1. Nb$_{6}$InSn [P$\bar{4}$m2], 2 + 2 superlattice: SevenNet-l3i5 (machine-learned potential) ΔH$_{f}$ -0.08 eV per atom
2. Ni$_{2}$SnTe$_{2}$, two-dimensional structure, two layers, turned 180°, Te over Te: TM work function φ 4.86 eV
3. Sr4RhAu [Pmmn], 2 + 2 superlattice: PBEsol density of electronic states g(E) within roughly 0.4 eV on either side of the Fermi level 0.426 states/eV per atom
4. SrIrO$_{3}$ [Cmcm]: HSEsol net magnetization 0.20 μB per atom
5. Ti$_{4}$Ag [I4/mmm]: EAM (force field) bulk modulus K 98 GPa
6. BaSrCu6Si2 [P21/m], 2 + 2 superlattice: r2SCAN density of electronic states g(E) within roughly 0.4 eV on either side of the Fermi level 0.420 states/eV per atom
7. La$_{2}$AgAuO$_{4}$ [P2], 2 + 2 superlattice: r2SCAN ΔH$_{f}$ -2.41 eV per atom
8. Ba$_{2}$Sr$_{2}$Pt$_{2}$AuZn [P$\bar{6}$m2], 2 + 2 superlattice: PET-OMat-S (machine-learned potential) elastic tensor component C$_{44}$ 5.19 GPa, highest Γ-point phonon frequency of the simulation cell 147.9 1/cm, Poisson's ratio (Voigt–Reuss–Hill average) 0.354, speed of sound (longitudinal, polycrystalline) 2.662 km/s, transverse sound velocity v$_{t}$ of the polycrystalline aggregate 1.264 km/s, θ$_{D}$^el 126.9 K